Simulation summary

Crystal	Space group	Case	expt.	Functional	Remark	Result
FeCo4Al5(110) slab	P4/mmm	t_film = 8.0 Å	-	PBEsol	-	density of states within about 0.2 eV of the Fermi energy 0.773 states/eV per atom; degree of spin polarisation around EF -31.47 %; largest single-site spin moment (m_max) 2.109 Bohr magnetons
Mg3AuAg2	P-3m1	neutral silver vacancy (site 1 of 3), 36 atoms per supercell, pure elements as reference	-	PET-OMAD-S (machine-learned potential)	-	E_form 0.40 eV
Mo6SnSe8	R-3	antimony substitutional on tin, 1 out of 4	-	HSE06	doubtful: the cells may differ in a second way, such as a distortion that only some of them made, so their differences needn't come from the stated change	density of states within about 0.4 eV of the Fermi energy 0.280 states/eV per atom
RaMnSbF(100) slab	P4/nmm	t_film = 6.7 Å	-	PBEsol	not the ground state	average distance from each atom to its closest neighbor 2.588 angstrom; film thickness t from the outermost nuclear positions 4.561 angstrom; smallest interatomic separation 2.557 angstrom
HfSn3S4Se2Te2	Cm	-	-	rev-vdW-DF2	-	calculated electronic band gap 0.00 eV
lithium orthoantimonate(110) slab	P2/c	t_film = 7.6 Å	-	HSE06	-	calculated electronic band gap 3.17 eV
BaSrAu2AsP	C2221	-	-	HSE06	-	density of states within about 0.4 eV of the Fermi energy 0.121 states/eV per atom; BaSrAu2P2–BaSrAu2As2 mixing energy (I-4m2 endmembers as reference) 2.722 meV/atom
AlB2-type uranium diboride	-	neutral oxygen interstitial defect, 36-atom host supercell	-	PBEsol	-	density of states within about 0.4 eV of the Fermi energy 0.968 states/eV per atom
TiV5Pt2	P-4m2	-	-	MACE-MPA-0 (machine-learned potential)	-	volume per atom 14.3 A^3/atom
MgNiIn(010) slab	Pnma	t_film = 8.6 Å	-	rev-vdW-DF2	-	density of states within about 0.2 eV of the Fermi energy 0.551 states/eV per atom
chalcopyrite cadmium tin arsenide	-	-	band gap = 0.26 eV (chalcopyrite, 298 K)	HISS	-	calculated largest gap near EF 0.491 eV; calculated gap between the highest occupied and lowest unoccupied levels 0.491 eV
SrPd3P	C2/m	-	-	HSEsol	-	density of states within about 0.4 eV of the Fermi energy 0.334 states/eV per atom